DFT results

Cs2 Pd1 Sb2(0 1 0) surface (Cmcm, #63), 15.1 Å film by GGA-PBEsol → surface energy 0.15 J/m²
Bi3Se4 (R-3m), Ca substituting for Bi (site 2 of 2), 1 in 12 by HSE06+D3(BJ) → density of states within about 0.4 eV of the Fermi level 0.270 states/eV per atom